First-principles data

formula  system  theory  remark  activation barrier relative to the adsorbed state [eV]  E_TS relative to separated reactants [eV]  activation energy of the reverse reaction starting from the adsorbed products [eV]  effective energy barrier including the desorption step (largest climb from any state to any later state) [eV]
hydroxylated α-cristobalite SiO2(101) with 4.9 single silanols per nm²  reaction O-WF5* + SiH4 → O-WHF4* + SiH3F (ligand swap with a co-reactant; following O-H* + WF6 → O-WF5* + HF; the grafted W is bonded to one O of the surface), surface cell area 1.63 nm²  RPBE//r2SCAN+rVV10  not checked against measurements  1.25  1.43  0.59  1.43
H/Si(001)-(2×1) with ε∥ = −3.0%  reaction Si3H8(g) + H* → SiH3* + Si2H6(g) (exchange with a surface group; the molecule's Si atom gives one of its own H atoms to the leaving group, and takes the surface's) at a surface Si atom, surface cell area 2.22 nm²  RPBE//r2SCAN+rVV10  not checked against measurements; a higher saddle may lie on the way; a lower path may exist  1.40  1.88  1.67  1.88